Calculated properties

Formula; System; Method; Remark; Result
gas-phase dissociative electron attachment e⁻ + Al(tBu) → Al + tBu⁻; -; B2GP-PLYP-D3(BJ)//ωB97X-D3(BJ); not checked against measurements; thermochemical onset at 0 K 2.58 eV
β-Si₃N₄(0001) slab terminated by 6.0 NH₂ and 6.0 NH per square nanometer of surface; Zr atom (bonded to 4 Cl, and to N of the surface) of intact adsorbed ZrCl4, surface coverage 0.67 nm⁻²; r2SCAN ΔSCF on r2SCAN+rVV10 geometries; "not checked against measurements; less sure for a transition metal in a compound"; ΔBE_initial(Zr 3d5/2) vs. Zr bonded to 4 Cl in ZrCl₄(g) -1.40 eV
Ga₂O₃ in the amorphous phase; O atom (bonded to 3 Ga at 1.85 to 2.17 Å), no defects, quench #4; r2SCAN with semicore states; "such values missed their lab check; a learned potential made the glass"; ¹⁷O NMR quadrupolar coupling parameter C_Q 5.68 MHz
zircon-type HfSiO₄; N-N pair (N_O–N_O), charge 0, atom: N with 1 N at 1.53 Å, 1 Si at 1.69 Å and 1 Hf at 2.06 Å, part of the defect; PBEsol ΔSCF on r2SCAN geometries; such values missed their lab check; ΔEB(N 1s) relative to N_O (q = -1) 2.43 eV
a free-standing (112) film of 6 cation layers cut from anatase (I41/amd) TiO2; with 1 × (O replaced by 2 F) on each face per 29 Å² cell; r2SCAN+rVV10; not checked against measurements; "average cation–F bond length for surface F coordinated to 1 cation 1.77 Å; average partial charge (Bader) on surface F attached to 1 cation -0.60 e; average bond length of 2-fold coordinated surface F 1.99 Å; mean Bader charge of 2-coordinate fluorine at the surface -0.71 e; average bond length of 2-fold coordinated surface O 1.82 Å; mean Bader charge of 2-coordinate oxygen at the surface -0.99 e"
the aqueous cleavage of the Si-O bond of Si(OSiH3)3-OH (a cluster model of SiO2) by H2F3⁻; 3 further explicit waters, etchant at 1 mol/L, associative path; LC-ωPBE-D3(BJ)/SMD//B3LYP-D4; this method missed its lab check; "Gibbs free energy barrier at 25 °C (largest rise from the reactants or any preceding minimum) 58.4 kJ/mol; log10 of the Eyring rate constant per bond (s⁻¹) at 25 °C and 1 M etchant 2.6"
amorphous Al₂O₃ surface bearing 7.2 OH groups per nm²; reaction SiH3Cl → SiH3* + Cl*, 1.11 nm² supercell; rev-vdW-DF2//r2SCAN+rVV10; "not checked against measurements; a product has no bond to the surface, and might desorb; one patch of a glass that a learned potential made; the slab has a lower form"; ΔEr for forming the adsorbed products from the non-interacting reactants, with the surface annealed -0.94 eV
two-atom system of uncharged In and Ir in free space; minimum-energy electronic state among those found; scalar-relativistic r2SCAN; -; "E(next) − E(lowest) for the electron configurations found at R = 1.8 Å 0.35 eV; E(next) − E(lowest) for the electron configurations found at R = 2 Å 0.63 eV; E(next) − E(lowest) for the electron configurations found at R = 2.2 Å 0.71 eV; E(next) − E(lowest) for the electron configurations found at R = 2.4 Å 0.39 eV"
F⁻-promoted Si–O bond hydrolysis of the SiO₂ cluster model Si(OH)F₂-OSiH₃ in water; 1 M etchant, 3 more waters treated explicitly, associative channel; r2SCAN-D4/SMD//B3LYP-D4; this method missed its lab check; "Gibbs energy change ΔG for forming the prereaction complex from the separated reactants at 25 °C 2.8 kJ/mol; G_rel of the Si–O bond-forming, H-transfer transition state TS1 (25 °C, zero at separated reactants) 34.0 kJ/mol; Gibbs free energy change for forming the intermediate adduct from the separated reactants at 25 °C -1.4 kJ/mol; relative Gibbs energy of TS2 (Si-O cleavage and H transfer, 25 °C, separated reactants = 0) 25.3 kJ/mol; free energy of the product complex with respect to the isolated reactants at 25 °C -5.5 kJ/mol"
near-interface Ga vacancy in a pseudomorphic Al₀.₅Ga₀.₅N/GaN(0001) heterostructure; Al₀.₅Ga₀.₅N side of interface 2, which is the N-polar (0001̄) face of GaN, 6.0 Å in, 4 N nearest neighbours; HSE06; one site in one model; "spin-only total magnetic moment of the supercell, charge state 0 3 Bohr magnetons; d_min(N–N) across the vacancy, q = 0 3.47 Å; Hirshfeld spin on the main spin-bearing atom, N, q = 0 0.64 Bohr magnetons"
aqueous species GeCl₂(OH)₃⁻; trig. bipyramidal, 2S + 1 = 1; ωB97M-V/SMD//B3LYP-D4 with no outer waters; -; "smallest WBI between Ge and a bonded Cl atom 0.42; maximum Ge–Cl Wiberg bond index 0.70; Ge–hydroxido Wiberg BO 0.74"
bare Cu(111) slab; "reaction [C5H4N]* + HfI4 → I* + [C5H4N]HfI3* at a full inhibitor layer of pyridine (bound by pyridine → C5H4N* + ½ H2; 4.7 per nm²), 1.48 nm² supercell"; optB88-vdW//r2SCAN+rVV10; "not checked against measurements; a higher saddle may lie on the way; from a constrained structure, not a true saddle"; "apparent barrier (transition state vs. separated reactants) 2.08 eV; ETS − EIS, with the adsorbed state as initial state (IS) 2.85 eV"